First-principles data

1. Al7GaN8 [Cm], W_{Ga}, ordered compound, μ_i set to the pure elements: HSE06 hybrid DFT (remark: a hybrid suits this metal reservoir poorly; not checked against measurements) formation energy with Fermi level in mid gap 3.33 eV, most stable charge with Fermi level in mid gap 1 e, formation energy with Fermi level at valence band top (charge +3) -3.08 eV, formation energy with Fermi level at valence band top (charge +2) -1.48 eV, formation energy with Fermi level at valence band top (charge +1) 0.72 eV, formation energy with Fermi level at valence band top (charge 0) 4.71 eV
2. ZrHfO4 [P-1], Bi_{Hf}, ordered compound, μ_i set to the pure elements: rev-vdW-DF2 with HSE06 band edges (remark: not checked against measurements) formation energy with Fermi level in mid gap 7.83 eV, most stable charge with Fermi level in mid gap -1 e
3. ferroelectric LiTaO3 [R3c], interstitial N, with the pure elements as reservoirs: HSE06 hybrid DFT (remark: a lower state may be missing; not checked against measurements) formation energy with Fermi level in mid gap 4.51 eV, most stable charge with Fermi level in mid gap 0.00 e, formation energy with Fermi level at valence band top (charge +3) -2.99 eV, formation energy with Fermi level at valence band top (charge +2) -0.70 eV, formation energy with Fermi level at valence band top (charge 0) 4.51 eV, formation energy with Fermi level at valence band top (charge -1) 7.94 eV
4. rutile GeO2, Br_{O}, μ_i = μ_i(pure element) for every species: HSE06 hybrid DFT (remark: not checked against measurements) formation energy with Fermi level in mid gap 6.41 eV, most stable charge with Fermi level in mid gap 1 e, formation energy with Fermi level at valence band top (charge +1) 4.51 eV
5. 2H-WSe2 [P63/mmc], Mn_{W}, μ_i = μ_i(pure element) for every species: rev-vdW-DF2 with HSE06 band edges (remark: not checked against measurements) formation energy with Fermi level in mid gap 1.08 eV, most stable charge with Fermi level in mid gap 0.00 e
6. rhombohedral AlF3, H_{i}, μ_i = μ_i(pure element) for every species: r2SCAN with HSE06 band edges (remark: not checked against measurements) formation energy with Fermi level in mid gap 1.30 eV, most stable charge with Fermi level in mid gap 1 e
7. 3C-SiC [F-43m], interstitial Al, with the pure elements as reservoirs: HSE06 hybrid DFT (remark: a lower state may be missing; not checked against measurements) formation energy with Fermi level in mid gap 4.54 eV, most stable charge with Fermi level in mid gap 3 e, formation energy with Fermi level at valence band top (charge +3) 1.20 eV, formation energy with Fermi level at valence band top (charge +2) 2.79 eV, formation energy with Fermi level at valence band top (charge +1) 4.77 eV
8. cubic ZnTe, Ti_{i}, μ_i = μ_i(pure element) for every species: r2SCAN+rVV10 with HSE06 band edges (remark: a lower state may be missing; not checked against measurements) formation energy with Fermi level in mid gap 1.28 eV, most stable charge with Fermi level in mid gap 1 e